Mn3K2S4 [P2/c, #13], neutral Mn vacancy (V_Mn) (site 2 of 2), 36-atom cell, from the pure elements by PET-OMat-S (machine-learned potential) (remark: not the ground state) -> defect formation energy 0.6 eV
Au3O4(010) [P2_1/c, #14], 13.6 Å film by PBEsol -> work function 6.5 eV
TiNbS2Se2 [C2/m, #12] by r²SCAN+rVV10 -> lattice constant a 5.972 Å, lattice constant b 3.450 Å, lattice constant c 11.97 Å, density 4.887 g/cm³, mean distance to the nearest neighbour 2.512 Å, mean distance from Ti to its 6 nearest neighbours 2.431 Å
VAgSrTe3(100) [P2_1/m, #11], 7.6 Å film by r²SCAN -> electron affinity 4.7 eV
orthorhombic LaTiO3 [Pnma], Ni substituting for Ti, 1 in 8 by HSE06 (remark: doubtful: the cell isn't fully relaxed) -> density of states within about 0.4 eV of the Fermi level 0.003 states/eV per atom, net spin moment of the cell 2 μB, largest spin moment on one atom 1.740 μB
Cu2NiIr(110) [P4mm, #99], 9.2 Å film by r²SCAN -> density of states within about 0.2 eV of the Fermi level 1.187 states/eV per atom
calcium metatantalate [C2/m, #12], neutral Ta vacancy (V_Ta), 36-atom cell by MS1 -> net spin moment of the cell 1 μB, largest spin moment on one atom 0.632 μB
Cu5Pd4 [Immm, #71] by PBEsol (remark: without LO-TO splitting) -> top optical phonon 248 cm⁻¹
Ti3TaN [Pm-3m], S substituting for N, 1 in 8 by LDA (remark: doubtful: it includes the strain energy of another functional's geometry) -> substitution energy 2.9 eV
Al2InTi3(110) [P4/mmm, #123], 8.1 Å film by r²SCAN+D3(BJ)-ATM -> surface energy 1.9 J/m²
Cr2In3ScO12 [Amm2, #38] by PBEsol -> median energy of the optical transitions 5.302 eV, energy of mixing from In2CrO6 and Sc2CrO6 in the I-42m structure 9.095 meV/atom
α-PbO2-type SnO2 [Pbcn], Be substituting for Sn, 1 in 8 by optPBE-vdW (remark: doubtful: it includes the strain energy of another functional's geometry) -> substitution energy 2.8 eV